First-principles data

A P-for-O substitution in sapphire (alumina) (charge 0, spin 1/2, about C2 symmetry, nucleus: P with 4 Al at 2.12 to 2.24 Å, part of the defect and with the most spin) was studied in DD-PBE0 on HSE06 geometries (remark: the isotropic part lacks core polarization), where its isotropic ³¹P hyperfine coupling constant equals 102 MHz and its ³¹P dipolar HFC A_dip (A∥ = A_iso + 2A_dip) equals 272 MHz.

Within DFT-r2SCAN, a H interstitial in w-aluminum nitride (charge state +1) (remark: such values missed their lab check, which had only other elements) is found to have an initial-state chemical shift of the aluminum 2p binding energy for one atom 2.0 Å from the centre of the defect, referenced to the perfect lattice of 0.96 eV, a mean initial-state Al 2p binding energy shift of 3 atoms at 2.3 Å from the defect centre, relative to the pristine crystal of 0.44 eV, an initial-state chemical shift of the aluminum 2p binding energy for one atom 3.3 Å from the centre of the defect, referenced to the perfect lattice of 0.42 eV and a mean initial-state Al 2p binding energy shift of 3 atoms at 4.2 Å from the defect centre, relative to the pristine crystal of 0.67 eV.

the reaction Ru(EtCp)2* → Ru(cyclo[C(CHCH3)CHCHCHCH])(EtCp)* + H* on Ru/Si-terminated CsCl-type RuSi(110) was studied in RPBE//rev-vdW-DF2 (remark: this method puts whole depositions too far uphill), where its reaction energy at infinite separation of the adsorbed species equals 1.62 eV.

A Ti atom (bonded to 4 Cl, and to Rh of the surface) of intact adsorbed TiCl4 on pristine Rh(111) (surface coverage 1.01 nm⁻²) was studied in r2SCAN ΔSCF on r2SCAN+rVV10 geometries (remark: not checked against measurements; less sure for a transition metal in a compound), where its E_B(Ti 2p3/2) + Φ(adsorbate-free surface) − E_B(Ti 2p3/2 of Ti bonded to 4 Cl in gas-phase TiCl4) equals -4.91 eV, its initial-state Ti 2p3/2 binding energy shift (vs. Ti bound to 4 Cl in gaseous TiCl4, work function of the adsorbate-free surface added) equals -1.36 eV and its screening contribution to the Ti 2p3/2 binding energy shift with respect to Ti bound to 4 Cl in gaseous TiCl4, with the work function of the adsorbate-free surface added equals -3.55 eV.